Computed values

According to GGA-PBEsol, VNi5 (C2/m) (+1.5% uniaxial strain along [001], other dimensions held) has a DOS within ~0.2 eV of EF of 1.051 states/eV per atom, an E_strain of 2.883 meV per atom and a σ_uniaxial (tensile > 0) of 5.595 GPa.

At the r²SCAN level, Pt2W (No. 63) shows a DOS within ~0.2 eV of EF of 0.407 states/eV per atom, a direction-averaged Drude plasma frequency of 3.992 eV and a ⟨ρλ⟩ (orientational average) of 16.36 10⁻¹⁶ Ω m².

According to GGA-PBEsol, CdZn2Zr (No. 123) has a DOS within ~0.2 eV of EF of 0.448 states/eV per atom, an average electron speed at the Fermi level of 6.191 10⁵ m/s, a Hill shear modulus of 39.80 GPa, a Young's modulus E in the Hill approximation of 104.7 GPa, a C11 of 127.2 GPa and a C12 of 78.10 GPa.

According to GGA-PBEsol, HfIr (No. 123) has a DOS within ~0.2 eV of EF of 0.748 states/eV per atom and an average electron speed at the Fermi level of 5.162 10⁵ m/s.

At the HSE level, Ru2YZn3 (No. 65) (at the lattice parameters of YZn3Co2) shows a DOS within ~0.2 eV of EF of 0.460 states/eV per atom.

According to HSEsol, Co2FeTa2V (No. 12) has a DOS within ~0.2 eV of EF of 0.797 states/eV per atom.

At the GGA-PBEsol level, ZrTiAg (I4mm) (-2% uniaxial strain along [100]) shows a DOS within ~0.2 eV of EF of 0.846 states/eV per atom, an average electron speed at the Fermi level of 2.990 10⁵ m/s, an E_strain of 2.733 meV per atom and a σ_uniaxial (tensile > 0) of -2.095 GPa.

At the OFR2 level, Hf2NZr (No. 65) shows a DOS within ~0.2 eV of EF of 0.441 states/eV per atom and an average electron speed at the Fermi level of 4.004 10⁵ m/s.

At the DFT-LDA level, P2Sc (No. 191) shows a DOS within ~0.2 eV of EF of 0.487 states/eV per atom and an average electron speed at the Fermi level of 7.957 10⁵ m/s.

According to r²SCAN+rVV10, Au3MgTi2 (No. 123) has a DOS within ~0.2 eV of EF of 0.638 states/eV per atom, a spin polarization P close to the Fermi level of 21.93 % and a largest local spin magnetic moment μ_spin of 0.887 μB.

At the optPBE-vdW level, Hf3InMn2 (No. 65) shows a DOS within ~0.2 eV of EF of 0.772 states/eV per atom, a Hill shear modulus of 55.64 GPa, a Young's modulus E in the Hill approximation of 147.2 GPa, a νH of 0.323, an aggregate compressional wave velocity VP of 4.245 km/s and a vt (polycrystal) of 2.172 km/s.

According to WC, CaZn4 (No. 139) (at the lattice parameters of CaAl4) has a DOS within ~0.2 eV of EF of 0.540 states/eV per atom.

According to r²SCAN-L, rock-salt zirconium monocarbide (No. 225) has a DOS within ~0.2 eV of EF of 0.143 states/eV per atom.

According to GGA-PBEsol, AuZn (I41/amd) has a DOS within ~0.2 eV of EF of 0.175 states/eV per atom and an average electron speed at the Fermi level of 12.44 10⁵ m/s.

According to r²SCAN, Cu2Sc3Zr (No. 123) ((001) biaxial strain, ε = -1.2%) has a DOS within ~0.2 eV of EF of 0.824 states/eV per atom, an E_strain of 2.629 meV per atom and an average in-plane stress (tensile positive) of -1.782 GPa.

At the GGA-PBEsol level, Cu2InNi2Sn (No. 107) shows a DOS within ~0.2 eV of EF of 0.481 states/eV per atom, a Hill shear modulus of 38.33 GPa, a Young's modulus E in the Hill approximation of 105.0 GPa, a C11 of 157.9 GPa, a C12 of 124.5 GPa and a C13 of 115.0 GPa.